Calculated properties

rev-vdW-DF2 run on process that consumes Mo(CH2CHCHCH2)3(g) and 3 H2(g) and evolves 6 C2H4(g) per atom of solid molybdenum deposited (remark: this method missed its lab check, putting depositions too far uphill) finished: electronic energy change of the reaction, ΔE = 0.21 eV, free energy of reaction, ΔG_r, at 200 °C and a partial pressure of 1 bar for each gas = -1.81 eV, free energy of reaction, ΔG_r, at 300 °C and a partial pressure of 1 bar for each gas = -2.28 eV, free energy of reaction, ΔG_r, at 400 °C and a partial pressure of 1 bar for each gas = -2.73 eV
RPBE//rev-vdW-DF2 run on reaction PtF6(g) + 2 NH3(g) → Pt(s) + N2(g) + 6 HF(g) (remark: this method missed its lab check, putting depositions too far uphill) finished: electronic energy change of the reaction, ΔE = -6.97 eV, free energy of reaction, ΔG_r, at 200 °C and a partial pressure of 1 bar for each gas = -9.80 eV, free energy of reaction, ΔG_r, at 300 °C and a partial pressure of 1 bar for each gas = -10.34 eV, free energy of reaction, ΔG_r, at 400 °C and a partial pressure of 1 bar for each gas = -10.88 eV
RPBE//rev-vdW-DF2 run on reaction Ir(hfac)(CO)2(g) + NH3(g) → Ir(s) + 2 CF3CHO(g) + HCN(g) + 2 CO(g) + 1/2 H2(g), hfac: hexafluoroacetylacetonate (remark: this method missed its lab check, putting depositions too far uphill) finished: electronic energy change of the reaction, ΔE = 3.69 eV, free energy of reaction, ΔG_r, at 200 °C and a partial pressure of 1 bar for each gas = 0.49 eV, free energy of reaction, ΔG_r, at 300 °C and a partial pressure of 1 bar for each gas = -0.09 eV, free energy of reaction, ΔG_r, at 400 °C and a partial pressure of 1 bar for each gas = -0.67 eV
r2SCAN+rVV10//rev-vdW-DF2 run on the reaction Ru(EtCp)(dmpd)(g) + 29/3 O3(g) → Ru(s) + 14 CO2(g) + 9 H2(g) + H2O(g), dmpd: 2,4-dimethylpentadienyl (remark: this method missed its lab check, putting depositions too far uphill) finished: electronic energy change of the reaction, ΔE = -72.73 eV, free energy of reaction, ΔG_r, at 200 °C and a partial pressure of 1 bar for each gas = -82.03 eV, free energy of reaction, ΔG_r, at 300 °C and a partial pressure of 1 bar for each gas = -83.71 eV, free energy of reaction, ΔG_r, at 400 °C and a partial pressure of 1 bar for each gas = -85.41 eV
optB88-vdW//rev-vdW-DF2 run on reaction NiCp(NO)(g) + 5/2 SiH2I2(g) → NiSi(s) + cyclo[CH(SiI3)CHCHCHCH](g) + 1/2 SiI2(g) + 1/2 I2(g) + NH3(g) + H2O(g) (remark: this method missed its lab check, putting depositions too far uphill) finished: electronic energy change of the reaction, ΔE = -3.12 eV, free energy of reaction, ΔG_r, at 200 °C and a partial pressure of 1 bar for each gas = -2.97 eV, free energy of reaction, ΔG_r, at 300 °C and a partial pressure of 1 bar for each gas = -3.01 eV, free energy of reaction, ΔG_r, at 400 °C and a partial pressure of 1 bar for each gas = -3.06 eV
optB88-vdW//rev-vdW-DF2 run on Rh deposition reaction RhF6(g) + 3/2 Al(CH3)3(g) → Rh(s) + 3/4 Al(CH3)2F(g) + 3/4 AlF3(g) + 3 CH3F(g) (remark: this method missed its lab check, putting depositions too far uphill) finished: electronic energy change of the reaction, ΔE = -9.76 eV, free energy of reaction, ΔG_r, at 200 °C and a partial pressure of 1 bar for each gas = -10.86 eV, free energy of reaction, ΔG_r, at 300 °C and a partial pressure of 1 bar for each gas = -11.10 eV, free energy of reaction, ΔG_r, at 400 °C and a partial pressure of 1 bar for each gas = -11.34 eV
rev-vdW-DF2 run on the reaction Zn(C2H5)2(g) + 1/3 [CuI]3(g) → Cu(s) + Zn(C2H5)I(g) + 1/2 C2H4(g) + 1/2 C2H6(g) (remark: this method missed its lab check, putting depositions too far uphill) finished: electronic energy change of the reaction, ΔE = -1.02 eV, free energy of reaction, ΔG_r, at 200 °C and a partial pressure of 1 bar for each gas = -1.42 eV, free energy of reaction, ΔG_r, at 300 °C and a partial pressure of 1 bar for each gas = -1.50 eV, free energy of reaction, ΔG_r, at 400 °C and a partial pressure of 1 bar for each gas = -1.57 eV
rev-vdW-DF2 run on reaction Co(EtCp)2(g) + 5 CH3CH(CH3)OH(g) → Co(s) + 5 CH3C(CH3)O(g) + 7 C2H4(g) (remark: this method missed its lab check, putting depositions too far uphill) finished: electronic energy change of the reaction, ΔE = 5.62 eV, free energy of reaction, ΔG_r, at 200 °C and a partial pressure of 1 bar for each gas = -0.25 eV, free energy of reaction, ΔG_r, at 300 °C and a partial pressure of 1 bar for each gas = -1.32 eV, free energy of reaction, ΔG_r, at 400 °C and a partial pressure of 1 bar for each gas = -2.38 eV
optB88-vdW//rev-vdW-DF2 run on gas-to-solid reaction forming one MoSi2(s) from MoF6(g) and 4 SiH3N(CH3)2(g), with 2 SiHF3(g), 4 HN(CH3)2(g) and 3 H2(g) as by-products (remark: this method missed its lab check, putting depositions too far uphill) finished: electronic energy change of the reaction, ΔE = -6.43 eV, free energy of reaction, ΔG_r, at 200 °C and a partial pressure of 1 bar for each gas = -8.42 eV, free energy of reaction, ΔG_r, at 300 °C and a partial pressure of 1 bar for each gas = -8.87 eV, free energy of reaction, ΔG_r, at 400 °C and a partial pressure of 1 bar for each gas = -9.32 eV
r2SCAN+rVV10//rev-vdW-DF2 run on reaction NiCp2(g) + 43/2 O3(g) → Ni(s) + 10 CO2(g) + 7/2 H2(g) + 43/2 O2(g) + 3/2 H2O(g) (remark: this method missed its lab check, putting depositions too far uphill) finished: electronic energy change of the reaction, ΔE = -83.03 eV, free energy of reaction, ΔG_r, at 200 °C and a partial pressure of 1 bar for each gas = -92.37 eV, free energy of reaction, ΔG_r, at 300 °C and a partial pressure of 1 bar for each gas = -94.29 eV, free energy of reaction, ΔG_r, at 400 °C and a partial pressure of 1 bar for each gas = -96.17 eV
rev-vdW-DF2 run on reaction Sc(acac)3(g) + SiH3CH3(g) → ScSi(s) + 9/4 CH3C(O)CHCCH2(g) + 15/4 CO(g) + 19/4 H2(g) + CH4(g), acac: acetylacetonate (remark: this method missed its lab check, putting depositions too far uphill) finished: electronic energy change of the reaction, ΔE = 14.43 eV, free energy of reaction, ΔG_r, at 200 °C and a partial pressure of 1 bar for each gas = 6.31 eV, free energy of reaction, ΔG_r, at 300 °C and a partial pressure of 1 bar for each gas = 4.88 eV, free energy of reaction, ΔG_r, at 400 °C and a partial pressure of 1 bar for each gas = 3.44 eV
r2SCAN+rVV10//rev-vdW-DF2 run on the reaction 2 Ni(CO)4(g) + 3/2 [Al(CH3)3]2(g) → Ni2Al3(s) + 9/2 C2H6(g) + 8 CO(g) (remark: this method missed its lab check, putting depositions too far uphill) finished: electronic energy change of the reaction, ΔE = 1.54 eV, free energy of reaction, ΔG_r, at 200 °C and a partial pressure of 1 bar for each gas = -3.80 eV, free energy of reaction, ΔG_r, at 300 °C and a partial pressure of 1 bar for each gas = -4.88 eV, free energy of reaction, ΔG_r, at 400 °C and a partial pressure of 1 bar for each gas = -5.92 eV